{"compound": "Cr4AgZnS8", "space_group": "F-43m, #216", "method": "r2SCAN", "bulk modulus [GPa]": 91}
{"compound": "Zr3Rh2PdAl3", "space_group": "P-62m", "method": "PET-OMat-S (machine-learned potential)", "bulk modulus [GPa]": 135}
{"compound": "FePt2Ag", "space_group": "P4/mmm, #123", "method": "SevenNet-0 (machine-learned potential)", "bulk modulus [GPa]": 146}
{"compound": "SnZn3", "space_group": "Pm-3m, #221", "system": "at the lattice parameters of SnNi3", "method": "SevenNet-0 (machine-learned potential)", "bulk modulus [GPa]": 203}
{"compound": "AgCu2MnSe4", "space_group": "P1, #1", "method": "MACE-MPA-0 (machine-learned potential)", "bulk modulus [GPa]": 54}
{"compound": "ZrNi2In3", "space_group": "P6/mmm, #191", "method": "PET-OMat-S (machine-learned potential)", "bulk modulus [GPa]": 109}
{"compound": "Ca4Se3", "space_group": "R-3m, #166", "method": "PET-OMat-S (machine-learned potential)", "bulk modulus [GPa]": 34}
{"compound": "ZrCrW", "space_group": "P-4m2, #115", "method": "PET-OMat-S (machine-learned potential)", "bulk modulus [GPa]": 180}
{"compound": "Ni2BiSbAs2", "space_group": "P21, #4", "method": "PET-OMat-S (machine-learned potential)", "bulk modulus [GPa]": 92}
{"compound": "Ba3ScMn2O9", "space_group": "P-3m1", "method": "CHGNet 0.3.0 (machine-learned potential)", "remark": "not the ground state", "bulk modulus [GPa]": 116}
{"compound": "CrIrTe", "space_group": "Cmcm, #63", "system": "at p = 4 GPa", "method": "r2SCAN+D3(BJ)", "bulk modulus [GPa]": 93}
{"compound": "HfSn2ZrS8", "space_group": "C2/m, #12", "method": "PET-OMAD-S (machine-learned potential)", "bulk modulus [GPa]": 42}